Simulation summary

GGA-PBEsol gives ordered CsRu₂As₀.₅P₁.₅ in Amm2 a volume per atom of 22.5 Å3/atom.
MS2 predicts that HgTlInPbBr4 in Cm (remark: doubtful: it includes the strain energy of another functional's geometry) has a mixing enthalpy with respect to C2/m HgTl₂PbBr₄ and C2/m HgIn₂PbBr₄ of -0.240 meV/atom.
HSE gives N substituting for O (N_O) (site 1 of 6) in CdHg₂SeO₆ in P1̄ (sublattice concentration 1/24) a cell parameter a of 6.896 Å, a cell parameter along the b axis of 7.215 Å, a lattice constant c of 7.677 Å, a mean separation between the doped site and its nearest neighbour (NN) of 1.758 Å and an atomic volume change ΔΩ/Ω0 of 0.615 %.
r²SCAN predicts that Ni substituting for B (Ni_B) in Ca₂BN₂F in Pnma (sublattice concentration 1/8) has a total magnetic moment per cell of 1 μ_B and a maximum site-projected spin moment of 0.582 μ_B.